ωB97X-D3(BJ) predicts that the gas-phase silylation Pt(CH3)3Cp + SiH4 → Pt(SiH3)(CH3)2Cp + CH4 has a change in entropy from reactants to products at 298 K and 1 bar of -9.4 J/(mol K) and a ZPE contribution to the enthalpy of reaction of 5.6 kJ mol⁻¹. DD-r²SCAN predicts that a Hf–O defect pair (Hf_Si–O_i) in alpha-quartz SiO2 (space group P3221, No. 154) (ground-state configuration in each charge state) (remark: not checked against measurements) has a charge-state -1 relaxation volume, Fermi level pinned to the valence band edge of 32.5 Å3 and a relaxation volume in charge state -1 with the Fermi level at the conduction band minimum of 11.8 Å3. r²SCAN+rVV10//rev-vdW-DF2 predicts that the reaction Al(CH3)3* → Al(CH3)2* + CH3* on Al-terminated γ-TiAl(110) precovered with 3.7 CH3CH(CH3)O per nm² (cell cross-section 1.37 nm^2) (remark: the same calculation in rev-vdW-DF2 missed its lab check on clean surfaces' barriers; an adsorbed state may be short-lived; it may split as it lands; the layer rearranges into a higher form than its reference, and a lower one may exist; the search may have missed a lower arrangement of the layer; the barrier may be far too high, as the top wasn't joined to the reactant; no saddle, as the path falls straight to the products; the slab's lower magnetic state isn't used) has a forward barrier on the proposed reaction coordinate, measured from the adsorbed reactant of 0.36 eV. r²SCAN+rVV10 gives the reaction 1/2 N2(g) → N(surface) on Ir(100) surface carrying 13.6 adsorbed nitrogen atoms per nm², with no termination before adsorption (1.18 nm^2 surface supercell) (remark: this method missed its lab check; a rebuilt layer, which a real surface needn't reach) a coverage-averaged reaction energy, 0 → this coverage of 0.28 eV and a coverage-averaged reaction energy, 10.2 nm⁻² → this coverage of 1.07 eV.